Computed values

NbTlI₃BrCl₂ (P1, No. 1), (110) face
functional: r2SCAN+rVV10
remark: may be polar
surface energy per unit area: 0.18 J m⁻²

Tl₃SbS₃ (R3m, No. 160), (011̄2) face
functional: r2SCAN+rVV10
surface energy per unit area: 0.30 J m⁻²

cristobalite-type BPO4 (I-4), (100) surface, another cut
functional: r2SCAN+rVV10
surface energy per unit area: 2.43 J m⁻²

HfBaS₃ (R3̄, No. 148), (0001) face
functional: r2SCAN
surface energy per unit area: 0.42 J m⁻²

scheelite-type WSrO₄, (101) face
functional: r2SCAN
surface energy per unit area: 0.66 J m⁻²

MgLi₂B₃ (P6₃/mmc, No. 194), (101̄0) face
functional: r2SCAN+rVV10
surface energy per unit area: 1.00 J m⁻²

HgPt₂ (P3̄m1, No. 164), (101̄0) face
functional: r2SCAN+rVV10
surface energy per unit area: 1.10 J m⁻²

Rb₂O₂ (Immm, No. 71), (013) face
functional: r2SCAN
surface energy per unit area: 0.26 J m⁻²

BeNa₃F₅ (I4/mcm, No. 140), (101) face
functional: r2SCAN
surface energy per unit area: 0.47 J m⁻²

Cs6SBr (C2/m), (22-1) surface
functional: r2SCAN+rVV10
remark: perhaps lowered by a distortion
surface energy per unit area: 0.14 J m⁻²

Ga₂ZnCuBa₈N₈ (Pmmm, No. 47), (210) face
functional: r2SCAN+rVV10
surface energy per unit area: 0.51 J m⁻²

Zn₄Ti₃Sc (Im3̄m, No. 229), (310) face
functional: PBEsol
surface energy per unit area: 2.02 J m⁻²

Bi₂CdYBaLi₅Sb₂ (P3m1, No. 156), (0001) face
functional: r2SCAN
remark: may be polar
surface energy per unit area: 0.54 J m⁻²

InCdAgS₃ (Cm, No. 8), (001) face
functional: r2SCAN+rVV10
surface energy per unit area: 0.58 J m⁻²

Pb2ZrTiO6 (R3m), (10-10) surface
functional: r2SCAN
surface energy per unit area: 1.02 J m⁻²

Ta₃HfO₆ (R3̄, No. 148), (31̄2̄1) face
functional: r2SCAN
surface energy per unit area: 1.38 J m⁻²

NaAlC₂N₄ (Pnnm, No. 58), (101) face
functional: r2SCAN
surface energy per unit area: 0.43 J m⁻²

LuNiSi (Pnma), (201) surface, no spin
functional: r2SCAN
surface energy per unit area: 1.73 J m⁻²

ZrY₂B₆ (P6/mmm, No. 191), (112̄6) face
functional: r2SCAN
surface energy per unit area: 2.34 J m⁻²

Ba4In6O13 (Iba2), (001) surface
functional: r2SCAN
remark: perhaps lowered by a distortion
surface energy per unit area: 1.06 J m⁻²

hexagonal GaInO₃, (101̄0) face
functional: r2SCAN
surface energy per unit area: 1.16 J m⁻²

Pd₂Ta (Immm, No. 71), (101) face
functional: r2SCAN+rVV10
surface energy per unit area: 2.38 J m⁻²

Cu₄B₄TeSe₇ (P1, No. 1), (100) face
functional: r2SCAN
surface energy per unit area: 0.22 J m⁻²

NiPSe (Pbcn), (100) surface, no spin
functional: r2SCAN+rVV10
surface energy per unit area: 0.26 J m⁻²